First-principles data

## bcc Cs (110)/hexagonal GaN (11-20)
r2SCAN+rVV10 with HSE06 band edges results
remark: this method failed a lab check: a barrier's change between two metals on one substrate
n-type Schottky barrier height: 0.388 eV
p-type Schottky barrier height: 2.81 eV
experiment: Cs on GaN: Schottky barrier for electrons = 0.14 eV (n-type, Ga flux and anneal, I-V), Schottky barrier for holes = 3.2 eV (single crystal, (0001) face, photoemission spectroscopy)

## CsRb2LuNb2O8 [P-3m1]
DFT-r2SCAN results
D_calc: 4.99 g/cm³
formation energy with respect to competing phases: -13 meV atom⁻¹
E_coh: 5.85 eV atom⁻¹

## cubic CaF2 (110) covered by tetragonal MgF2 (110), fit 3
r2SCAN+rVV10 results
work of separation W_sep: 0.839 J/m²
shortest interatomic distance across the interface: 1.93 angstrom
interface dipole barrier: 1.91 eV

## cubic BeSe (100) covered by cubic ZnS (110), fit 2
r2SCAN+rVV10 results
work of separation W_sep: 0.503 J/m²
shortest interatomic distance across the interface: 2.11 angstrom
interface dipole barrier: -0.269 eV

## Fm-3m PbF2(111) on R-3c Ga2O3(0001)
r2SCAN+rVV10 with HSE06 band edges results
VBO (film relative to the substrate): -0.00503 eV
CBO (film relative to the substrate): 0.789 eV

## HfTi2W [F-43m]
DFT-r2SCAN results
bulk modulus K: 143 GPa

## B1 KF (100) on a rhombohedral RbLaO2 (10-14) substrate
r2SCAN+rVV10 with HSE06 band edges results
VBO (film relative to the substrate): -3.47 eV
CBO (film relative to the substrate): 0.186 eV

## P63mc GaN(0001)A on R3m MoS2(0001)
r2SCAN+rVV10 results
work of separation W_sep: 0.630 J/m²
shortest interatomic distance across the interface: 1.59 angstrom
interface dipole barrier: -0.158 eV

## scheelite-type CaZnF4 (001) covered by cubic SrO (100)
r2SCAN+rVV10 results
work of separation W_sep: 1.08 J/m²
shortest interatomic distance across the interface: 2.05 angstrom
interface dipole barrier: -2.44 eV

## P63mc AlN(10-10) on F-43m ZnTe(100)
r2SCAN+rVV10 with HSE06 band edges results
VBO (film relative to the substrate): -2.04 eV
CBO (film relative to the substrate): 1.57 eV

## cubic AlP (110) covered by cubic TbNiSb (110)
r2SCAN+rVV10 results
work of separation W_sep: 1.47 J/m²
shortest interatomic distance across the interface: 2.34 angstrom
interface dipole barrier: -1.10 eV

## bilayer of FeOCl
r2SCAN+rVV10 results
ideal work of separation: 0.224 J/m²
interfacial shear stiffness: 18.5 GPa/nm
van der Waals gap (nucleus to nucleus): 2.66 angstrom

## β-(Al0.125Ga0.875)2O3–β-(Al0.75Ga0.25)2O3 heterointerface (substrate: β-Al0.75Ga1.25O3(001))
a dielectric-dependent hybrid with spin–orbit coupling results
remark: this method failed a lab check: barrier for holes
VBO (first layer relative to the second layer): 0.265 eV

## BeZn2P2 [I41/amd]
DFT-r2SCAN results
enthalpy of formation: -0.26 eV atom⁻¹

## cubic NaF (100) on an orthorhombic CsS (011) substrate
r2SCAN+rVV10 with HSE06 band edges results
VBO (film relative to the substrate): -4.63 eV
CBO (film relative to the substrate): 1.50 eV

## Sc2B2O [P63/mmc]
DFT-r2SCAN results
mean atomic volume: 10.4 A^3/atom